Computed values

- gas-phase reaction Hf(CH3O)(MeCp)2(CH3) + B(OH)(OSiH3)2 → Hf(OB(OSiH3)2)(MeCp)2(CH3) + CH3OH, second reactant: a molecular model of boron's hydroxyl; surface modeled: silica: ωB97X-D3(BJ) d(Hf-O) for the reacting bond of reactant 1 1.95 Å, Mayer bond order (MBO) of the reactive Hf–O bond in the first reactant 1.03, Hirshfeld charge of Hf in the first reactant 0.56 e, reacting H-O bond distance in reactant 2 0.96 Å, BO_Mayer(H–O) of the reacting bond in reactant 2 0.91
- reaction Mo(acac)* → Mo(CH3C(O)CC(CH3)O)* + H* on Mo(110), acac: acetylacetonate: harmonic transition-state theory on rev-vdW-DF2 (remark: this method missed its lab check on barriers) log10(k1/s⁻¹), forward step, T = 200 °C 8.2, log10(k1/s⁻¹), forward step, T = 300 °C 9.1, log10(k1/s⁻¹), forward step, T = 400 °C 9.8, base-10 logarithm of the per-site reverse rate constant in s⁻¹ at 300 °C and unit coverages 4.7
- bulk SiGe (F-43m) in which 3.12% of the germanium sites are occupied by antimony (impurity density 7.3×10²⁰ cm⁻³), ordered alloy supercell, periodic charge-neutral doping, pristine r2SCAN lattice constants, SOC not included: LAK on r2SCAN geometries (remark: not checked against measurements) Fermi level position above the CBM (pristine host, same electron density, compensating jellium) 0.226 eV
- the aqueous cleavage of the Ge-Si bond of GeHF2-SiH3 (a cluster model of SiGe) by HF, 3 further explicit waters, etchant at 1 mol/L, an alternative to the lowest path found, associative path: LC-ωPBE-D3(BJ)/SMD//B3LYP-D4 (remark: this method missed its lab check; ωB97M-V's barriers for Ge and SiGe are far above those from measured etch rates) ΔG‡ at 25 °C (maximum rise in G from the reactants or any prior minimum) 190.8 kJ mol⁻¹
- La-doped layered hexagonal AlN (16.7% of cation sites, layers held flat), wz (0001) in-plane lattice, ε∥ = +1%, 1 SQS, Al40La8N48: r2SCAN (remark: the same calculation in HSE06 missed its lab check) theoretical bandgap energy (counting any defect levels) 2.45 eV
- hydroxylated (0001) surface of α-quartz SiO2 with 9.7 geminal silanol groups nm⁻², etch step (*O)2Si(OH)2 + HF(g) + HF(g) → (*O)2SiF(OH) + HF(g) + H2O(g) (HF replacing OH, with a second HF as the proton's relay), simulation cell with a 1.44 nm² cross-section parallel to the surface: r2SCAN+rVV10 bond length of the newly formed Si–F bond in the product state 1.59 Å
- CH2CHCH(ads) on HfN(100) with Hf/N termination: rev-vdW-DF2 smallest bond length between C of the adsorbate and Hf of the surface 2.36 Å, length of the longest C-H bond within the adsorbed species 1.11 Å, longest carbon-carbon bond length in the adsorbate 1.47 Å
- cyclo[C(CHCH3)CHCHCHCHCH]* + O* → cyclo[C(CHCH2)CHCHCHCHCH]* + OH* on Ru(10-11): rev-vdW-DF2 (remark: not checked against measurements) reaction energy E_rxn, non-interacting separate adsorbates 0.04 eV
- rock-salt TaC [Fm-3m], Al on Ta's site: r2SCAN (remark: not checked against measurements) isotropic elastic dipole (positive for lattice expansion) -5.6 eV
- gas-phase reaction Mg(EtCp)2 + HF → Mg(EtCp)F + EtCpH: transition-state theory on PBE0-D3(BJ) (remark: not checked against measurements; the saddle lies below the separated products; the reactants first form a complex; the barrier from the reactants' complex may be much higher) base-10 logarithm of the per-molecule reaction rate in s⁻¹ at 200 °C and p(co-reactant) = 100 Pa 6.8, base-10 logarithm of the per-molecule reaction rate in s⁻¹ at 300 °C and p(co-reactant) = 100 Pa 6.1, base-10 logarithm of the per-molecule reaction rate in s⁻¹ at 400 °C and p(co-reactant) = 100 Pa 5.6
- 4H-SiC(0001), with one H on each top Si atom, reaction Mo(CO)6 → Mo(CO)5* + CO, 0.98 nm² cell, gas at 10 Pa: transition-state theory on rev-vdW-DF2//r2SCAN+rVV10 (remark: not checked against measurements; on the hexagonally stacked one of this polytype's two terraces) −kB d ln k_des/d(1/T) of the gaseous product at 250 °C 0.06 eV, log10 of the rate coefficient for desorption of the gaseous product in s⁻¹ at 250 °C 12.9
- HCHO* dissociation to CH2* + O* over Si-precovered, Si-terminated CoSi2(111) (16.1 adatoms/nm²), 1.12 nm² of surface per periodic cell: optB88-vdW//rev-vdW-DF2 (remark: not checked against measurements) reaction energy E_rxn, non-interacting separate adsorbates 0.24 eV
- α-alumina [No. 167], iron-on-aluminum substitution, defect charge +2, spin moment 3 μB, concentration 1·10²⁰ cm⁻³, neglecting scattering by free electrons and holes: HSE06 (partly with r2SCAN force constants) + T-matrix and Boltzmann transport (remark: the same calculation in r2SCAN missed its lab check on dopants that give free carriers; the defect's scattering is probably a little low; leaves out scattering by the defect's spin or reorientation) lattice thermal conductivity perpendicular to the c axis at room temperature 31.4 W/(m·K), c-axis lattice thermal conductivity κL at room temperature 33.0 W/(m·K)
- isolated Ru⁰–Ir⁰ atom pair, lowest electronic state found, classical scattering, repulsive part of the potential, Ru projectile on a stationary Ir target, lab-frame energy: scalar-relativistic r2SCAN (remark: not checked against measurements) nuclear contribution to the stopping cross section at 153 eV 332 eV Å², nuclear contribution to the stopping cross section at 458 eV 686 eV Å², nuclear contribution to the stopping cross section at 1526 eV 1380 eV Å², nuclear contribution to the stopping cross section at 4577 eV 2340 eV Å²
- In-doped Si (Fd-3m, 2.3×10²⁰ cm⁻³, 0.463 at.% substitutional In), periodic neutral impurities, r2SCAN lattice of the undoped host, spin-orbit coupling neglected: r2SCAN (remark: not checked against measurements) energy of the lowest VBM-derived level in the doped crystal relative to the undoped VBM -0.320 eV, VBM spectral weight (lowest split component) 13 %, doping shift ΔEv of the second-lowest-energy component of the split VB edge 0.083 eV, spectral weight (SW) of the second lowest of the levels split from the top of the valence band 85 %
- gas-phase dissociative electron attachment e⁻ + TiF3(NMe2) → TiF3 + NMe2⁻: B2GP-PLYP-D3(BJ)//ωB97X-D3(BJ) (remark: not checked against measurements) thermochemical onset at 0 K 2.84 eV
- dissociation of adsorbed CH3NC(CH3)NCH into adsorbed CH3NC(CH3)NC and H on the Al/Ni-terminated NiAl(110) surface: harmonic transition-state theory on rev-vdW-DF2 (remark: this method missed its lab check on barriers) log10(k1/s⁻¹), forward step, T = 200 °C 4.7, log10(k1/s⁻¹), forward step, T = 300 °C 6.2, log10(k1/s⁻¹), forward step, T = 400 °C 7.3, base-10 logarithm of the per-site reverse rate constant in s⁻¹ at 300 °C and unit coverages 6.8
- free-standing (010) slab of polar orthorhombic (Pca21) Hf0.5Zr0.5O2 with 6 cation layers, P ∥ c, alternating Hf/Zr planes, 2×1 cell, clean: one-shot HSE06 on r2SCAN+rVV10 orbitals and geometries (remark: this method missed its lab check; the k-mesh can miss a band edge) E_vac − E_VBM(bulk) averaged over both surfaces 9.14 eV
- interstitial S inside the layer in free-standing monolayer 2H-WS2: r2SCAN+rVV10 (remark: the same atoms are lower as another defect; such values missed their lab check) charge-state transition level (0/-) referenced to the VBM 2.12 eV, charge-state transition level (0/-) under the CBM -0.15 eV, defect level ε(0/-1) with respect to the vacuum level -3.83 eV, charge-state transition level (-/2-) referenced to the VBM 2.36 eV, charge-state transition level (-/2-) under the CBM -0.39 eV, defect level ε(-1/-2) with respect to the vacuum level -3.59 eV
- W [Im-3m], I trapped at a vacancy: r2SCAN+rVV10 on rescaled r2SCAN geometries (remark: not checked against measurements; the small cell strains the interstitial, raising its energy) log₁₀ cv for 50% I trapping at 100 °C (cv in vacancies per host atom) -180.2, log₁₀ cv for 50% I trapping at 400 °C (cv in vacancies per host atom) -99.7, log₁₀ cv for 50% I trapping at 800 °C (cv in vacancies per host atom) -62.4
- amorphous oxide with a metal composition of In:Ga:Zn = 3:1:2, O atom (bonded to 1 In and 4 Zn at 2.04 to 2.45 Å), defect-free quenched configuration #4: r2SCAN (remark: such values missed their lab check; a learned potential made the glass) ¹⁷O QCC (C_Q) -1.71 MHz, asymmetry ηQ of the quadrupole coupling tensor 0.66
- the aqueous conversion of [NbOF3(H2O)2] (distorted octahedral, singlet) to [NbOF3(H2O)] (square pyramidal, singlet), balanced by liquid water: ωB97M-V/SMD//B3LYP-D4 with no outer waters (remark: not checked against measurements) standard Gibbs energy difference (products − reactants) at 25 °C 19.1 kJ mol⁻¹
- fluorine-on-oxygen substitutional defect in amorphous indium-gallium-zinc oxide (In:Ga:Zn molar ratio of 3:1:1), charge +1, as a fluoride ion, with F bonded to Ga at 1.92 Å, Ga at 2.25 Å, In at 2.57 Å: r2SCAN (remark: a learned potential made the glass) wavenumber of the highest harmonic normal mode of the defect in a frozen host 374 cm⁻¹, net charge on that F (Bader partitioning) -0.79 e
- electron-impact cracking of CHBrI gas to CHI⁺ + Br + 2e⁻: ωB97M-V//ωB97X-D3(BJ) (remark: not checked against measurements) thermochemical onset at 0 K 11.63 eV
- gaseous Cp, name: cyclopentadienyl radical: ωB97M-V//ωB97X-D3(BJ) C 2p contribution to the orbital occupied by the extra electron at the optimized anion geometry 100 %, rms radius of the added electron's orbital at the anion equilibrium geometry 1.8 Å
- pristine Cu(111), reaction Hhfac → C5HF6O2* + H* (by C-H scission; Hhfac = hexafluoroacetylacetone (enol)), 0.88 nm² supercell, gas pressure 10 Pa: transition-state theory on r2SCAN+rVV10 (remark: this method missed its lab check on sticking probabilities; with estimated vibrations) log10 of the pre-exponential factor for the reaction from the adsorbed state in s⁻¹ at 250 °C 14.1, log10 of the first-order rate constant for reaction of the adsorbed species, in s⁻¹, at 250 °C 0.1
- Co2 cluster adsorbed on clean GaAs(110), putative ground state, reactive adsorption included: r2SCAN+rVV10 (remark: this method missed its lab check; an atom lies within the surface; it reacts with the surface, and a lower structure may well be missing) energy gain per atom on clustering of isolated adatoms (positive if clustering is favourable) 0.36 eV, per-atom atomisation energy of the adsorbed cluster into gas-phase atoms, leaving the clean slab 3.46 eV
- silicon-I, complex formed by a germanium substitutional and a zinc substitutional, charge +1, spin 3/2, about C3v symmetry, nucleus: Si with 3 Si at 2.34 Å and 1 Zn at 2.44 Å, 2.44 Å from the atom with the most spin, mean of 3 alike: HSE06 (remark: the ground state is unsure; probably depends on the cell's size; sensitive to the k-mesh; the isotropic part lacks core polarization) ²⁹Si isotropic hyperfine coupling constant -17.2 MHz, b(²⁹Si) (A∥ = a + 2b) -10.2 MHz
- a shorted capacitor of wurtzite Al0.67Sc0.33N (0001) between Mo(110) electrodes, 8 cation planes thick, ordered alloy with zigzag chains of the rarer cation, bcc Mo strained to fit the film, abrupt single-domain model: LDA on r2SCAN+rVV10 geometries (remark: the same calculation in HSE06 missed its lab check) electron SBH at the interface on the tail side of the polarization vector 0.79 eV, electron SBH at the interface on the head side of the polarization vector 1.11 eV, hole SBH at the interface on the tail side of the polarization vector 2.02 eV, hole injection barrier at the electrode to which the polarization points 1.70 eV
- monoclinic HfO2 [P21/c], C on O's site next to a vacancy of O, charge -1, spin 1/2, on the O site with 4 Hf at a mean 2.20 Å and the O site with 3 Hf at a mean 2.08 Å, about C1 symmetry, nucleus: O with 4 Hf at 2.10 to 2.26 Å, 2.1 Å from the atom with the most spin: HSE06 ¹⁷O A-tensor eigenvalue of smallest magnitude -6.15 MHz, ¹⁷O principal hyperfine coupling constant (middle by magnitude) -6.35 MHz, ¹⁷O A-tensor eigenvalue of largest magnitude -11.2 MHz, core-polarization contribution to the ¹⁷O isotropic hyperfine coupling constant 0.95 MHz
- solid Ta(tBu-amd)2(NtBu)Br, crystalline molecular solid, P21/c, 4 formula units per primitive unit cell, crystallographic disorder removed in the model: rev-vdW-DF2 ρ 1.542 g/cm^3, unique-axis length 16.305 Å
- gaseous VS, name: vanadium monosulfide: r2SCAN-D4//ωB97X-D3(BJ) (remark: not checked against measurements) vertical IE 7.80 eV, IP_ad 7.80 eV, EA_v 1.06 eV